Computed values

r2SCAN+rVV10 run on 3R-NbS2 (R3m, no. 160) finished: mean on site force constant (Nb) = 262 N/m, mean on site force constant (S) = 160 N/m
r²SCAN run on CsAg(NO3)2 (C2/m, no. 12) finished: mean on site force constant (Cs) = 28 N/m, mean on site force constant (Ag) = 58 N/m, mean on site force constant (N) = 916 N/m, mean on site force constant (O) = 367 N/m
r2SCAN+rVV10 run on AlIrBr6 (C2, no. 5) finished: mean on site force constant (Al) = 131 N/m, mean on site force constant (Ir) = 328 N/m, mean on site force constant (Br) = 107 N/m
r²SCAN run on Cu2V2O7 (P-1) finished: mean on site force constant (Cu) = 203 N/m, mean on site force constant (V) = 724 N/m, mean on site force constant (O) = 247 N/m
r2SCAN+rVV10 run on CsCuS (Cmcm, no. 63) finished: mean on site force constant (Cs) = 25 N/m, mean on site force constant (Cu) = 130 N/m, mean on site force constant (S) = 122 N/m
r²SCAN run on CaCu2F9 (P321, no. 150) finished: mean on site force constant (Ca) = 120 N/m, mean on site force constant (Cu) = 439 N/m, mean on site force constant (F) = 112 N/m
r²SCAN run on TiNi2Cu (Pmmn, no. 59) finished: mean on site force constant (Ti) = 153 N/m, mean on site force constant (Ni) = 133 N/m, mean on site force constant (Cu) = 144 N/m
r2SCAN+U run on MgMnInO4 (P4_122, no. 91) finished: mean on site force constant (Mg) = 166 N/m, mean on site force constant (Mn) = 311 N/m, mean on site force constant (In) = 296 N/m, mean on site force constant (O) = 191 N/m
r²SCAN run on CuScSnS4 (Imma) finished: mean on site force constant (Cu) = 56 N/m, mean on site force constant (Sc) = 132 N/m, mean on site force constant (Sn) = 156 N/m, mean on site force constant (S) = 127 N/m
r2SCAN+rVV10 run on AuBrF6 (P2_1, no. 4) finished: mean on site force constant (Au) = 554 N/m, mean on site force constant (Br) = 357 N/m, mean on site force constant (F) = 144 N/m
r²SCAN run on Ca3RuO6 (P2_1/c, no. 14) finished: mean on site force constant (Ca) = 123 N/m, mean on site force constant (Ru) = 584 N/m, mean on site force constant (O) = 166 N/m
r²SCAN run on MnScInS4 (Imma, no. 74) finished: mean on site force constant (Mn) = 67 N/m, mean on site force constant (Sc) = 126 N/m, mean on site force constant (In) = 145 N/m, mean on site force constant (S) = 116 N/m
r²SCAN run on BaY2MnS5 (I4/mcm, no. 140) finished: mean on site force constant (Ba) = 54 N/m, mean on site force constant (Y) = 104 N/m, mean on site force constant (Mn) = 141 N/m, mean on site force constant (S) = 103 N/m
r²SCAN run on CaInAlS4 (Cmcm) finished: mean on site force constant (Ca) = 88 N/m, mean on site force constant (In) = 159 N/m, mean on site force constant (Al) = 200 N/m, mean on site force constant (S) = 130 N/m
r²SCAN run on CuUO4 (P21/c) finished: mean on site force constant (Cu) = 200 N/m, mean on site force constant (U) = 605 N/m, mean on site force constant (O) = 175 N/m
r²SCAN run on KH2PO3S (Cm, no. 8) finished: mean on site force constant (K) = 30 N/m, mean on site force constant (H) = 182 N/m, mean on site force constant (P) = 832 N/m, mean on site force constant (O) = 396 N/m, mean on site force constant (S) = 170 N/m
r2SCAN+rVV10 run on SiH2 (P21/m) finished: mean on site force constant (Si) = 339 N/m, mean on site force constant (H) = 109 N/m
r²SCAN run on Ba2CuO3 (Immm, no. 71) finished: mean on site force constant (Ba) = 108 N/m, mean on site force constant (Cu) = 199 N/m, mean on site force constant (O) = 103 N/m
r2SCAN+rVV10 run on C10H12FeN6O2PdS4 (P-1, no. 2) finished: mean on site force constant (S) = 237 N/m
r2SCAN+U run on Ag3MnF8 (R-3, no. 148) finished: mean on site force constant (Ag) = 101 N/m, mean on site force constant (Mn) = 577 N/m, mean on site force constant (F) = 107 N/m
r2SCAN+rVV10 run on Na2PbI4 (Cmmm, no. 65) finished: mean on site force constant (Na) = 23 N/m, mean on site force constant (Pb) = 58 N/m, mean on site force constant (I) = 37 N/m
r2SCAN+rVV10 run on Ga3AlSe4 (P6_3mc, no. 186) finished: mean on site force constant (Ga) = 153 N/m, mean on site force constant (Al) = 159 N/m, mean on site force constant (Se) = 133 N/m
r²SCAN run on CuSeO4·H2O (P-1, no. 2) finished: mean on site force constant (Cu) = 206 N/m, mean on site force constant (H) = 256 N/m, mean on site force constant (Se) = 901 N/m, mean on site force constant (O) = 325 N/m
r2SCAN+U run on SrTi4O8 (P-1, no. 2) finished: mean on site force constant (Sr) = 100 N/m, mean on site force constant (Ti) = 324 N/m, mean on site force constant (O) = 199 N/m